First-principles data

Within revTPSS, a S(As) center in B8 aluminum arsenide (8.33% S-doped) is found to have a density of states within about 0.4 eV of the Fermi level of 0.137 states/eV per atom. the (100) LaFe2AlO6 surface in Imm2, orthorhombic (t_film = 11.1 Å) was studied in HSE03, where its theoretical band gap equals 1.98 eV. Te substituting for Mg in karrooite (MgTi2O5) in Cmcm (1 in 6) was studied in r²SCAN, where its lattice constant a equals 3.751 Å, its lattice constant b equals 9.816 Å, its lattice constant c equals 10.11 Å, its mean distance from the doped site to its 6 nearest neighbours equals 2.163 Å and its change in volume per atom equals 2.536 %. Within GAM, a two-dimensional (2D) nanosheet of Ca2PbBr6 is found to have an electron affinity of 3.35 eV. A neutral Nb(Te) center in Ag3NbSe2Te2 in Cmm2, orthorhombic (supercell size: 32 atoms, reference: pure elements) was studied in r²SCAN+D3(BJ) (remark: doubtful: it includes the strain energy of another functional's geometry), where its formation energy equals 5.44 eV. Within EAM (force field), the (11-20) MoCoNi surface in P3m1, trigonal (t_film = 5.2 Å) is found to have a surface energy of 2.01 J/m². Within PBEsol, a neutral Pb(Fe) center (site 2 of 2) in PbFe2P4O14 in P-1, triclinic (supercell size: 42 atoms, reference: pure elements) (remark: not the ground state) is found to have a formation energy of 1.68 eV. Within r²SCAN, a neutral V(Sb) center in BaPd2SnSb in P4/nmm, tetragonal (supercell size: 30 atoms, reference: pure elements) (remark: doubtful) is found to have a formation energy of 2.22 eV. An Au(Hf) center (13-fold site) in Hf3Te2 in I4/mmm, tetragonal (1 in every 15 substituted) was studied in mBEEF, where its density of states within about 0.4 eV of the Fermi level equals 0.510 states/eV per atom. Within DD-RSH-CAM, NaAg2SbBr6 in R3, rhombohedral is found to have a theoretical widest gap near the Fermi level of 4.299 eV and a theoretical gap between filled and empty levels of 4.299 eV. Within PBEsol, a neutral V(Ge) center in SrAg4Ge2 in P2/m, monoclinic (supercell size: 28 atoms, reference: pure elements) is found to have a formation energy of 1.22 eV. Within AM05, a neutral H(i) center in CsH4AlO2F4 in C2/c, monoclinic (24 atoms/cell) is found to have a net spin moment of the cell of 1 μB. La2GdAl3F18 in Immm, orthorhombic was studied in SevenNet-0 (machine-learned potential), where its highest zone-centre vibration of the computed cell equals 650.5 cm⁻¹ and its energy of mixing from LaAlF6 and GdAlF6 in the Fm-3m structure equals 1.925 meV/atom. Ti5TaCo6 in Cmmm, orthorhombic was studied in r²SCAN+rVV10, where its density of states within about 0.4 eV of the Fermi level equals 0.673 states/eV per atom, its spin polarisation near the Fermi level equals 69.16 % and its largest spin moment on one atom equals 1.434 μB. Within LDA, the (110) MgAgSn surface in F-43m, cubic (t_film = 13.7 Å) (remark: doubtful: it includes the strain energy of another functional's geometry) is found to have a surface energy of 0.94 J/m². Si substituting for O (site 1 of 3) in γ-Ti3O5 in C2/c (1 in 20) was studied in r²SCAN+rVV10, where its density of states within about 0.4 eV of the Fermi level equals 0.577 states/eV per atom. A (010)-oriented film of CaMg2Cu2 (ca. 9 Å thick, in the ordered crystal's own setting, outermost Mg sites occupied by Hg) was studied in HLE17, where its density of states within about 0.2 eV of the Fermi level equals 0.603 states/eV per atom. the (110) CuIn3 surface in P21/m, monoclinic (t_film = 3.5 Å) was studied in LDA, where its density of states within about 0.2 eV of the Fermi level equals 0.468 states/eV per atom. Within PET-OMat-S (machine-learned potential), CrSbSe in P213 is found to have a lowest optical phonon at the zone centre (negative if imaginary) of 72.30 cm⁻¹. Ca2Pd3Sb2 in C2/m was studied in PBEsol, where its formation energy equals -0.78 eV per atom. the (11-20) IrCo2NiGa4 surface in R-3m, rhombohedral (t_film = 10.3 Å) was studied in PBEsol, where its work function equals 4.95 eV. Within PBEsol, a Sc(Zr) center in ZrAgCu in P-6m2, hexagonal (1 in every 12 substituted) is found to have a density of states within about 0.4 eV of the Fermi level of 0.659 states/eV per atom. Hf4Ta4Mn3Ru5 in P-43m was studied in SevenNet-l3i5 (machine-learned potential), where its volume equals 16.1 Å³ per atom. A neutral In(Ga) center (next to 3 As and 1 Sb) in ordered In0.4Ga0.6As0.6Sb0.4 in Cm, monoclinic (30 atoms/cell) was studied in r²SCAN, where its mean outward shift of the defect site's first shell of neighbours equals 0.135 Å and its largest shift of a host atom equals 0.142 Å.